Computed values

rev-vdW-DF2 gives MoSiC2 (space group P6_3mc) a density of states within about 0.2 eV of the Fermi level of 0.348 states/eV per atom.

PBEsol+D3 gives a sheet of In3Sb3SeS2Te6 (remark: doubtful) an electron affinity of 5.0 eV.

PBE+D3 predicts that the neutral point defect Al_i in ordered AlSe0.75S0.25 (space group P3m1) (32-site supercell, all Δμ = 0 relative to the elemental phases) (remark: doubtful: it includes the strain energy of another functional's geometry) has a formation energy of 2.1 eV.

GGA-PBE predicts that MnTiAsSb (space group P3m1) has a volume of 19 Å³ per atom.

GGA-PBEsol predicts that an ordered Ga0.6Al0.4Sb(1 0 0) slab (space group Imm2) (slab thickness = 8.7 Å) has a surface energy of 0.6 J/m².

WC gives an ordered Mg0.5Hg0.5Se(11-20) slab (space group P3m1) (slab thickness = 4.3 Å) a surface energy of 0.3 J/m².

LDA gives MnZnS2 (manganese zinc sulfide) (space group P4/mmm) a lowest optical phonon at the zone centre (negative if imaginary) of 75.67 cm⁻¹.

GGA-PBE gives the point defect As_Si (next to 5 Co and 3 Fe) in Fe3Co3Si2 (iron cobalt silicide) (space group R3m) (25% As doping) a net spin moment of the cell of 22.04 μB and a largest spin moment on one atom of 2.842 μB.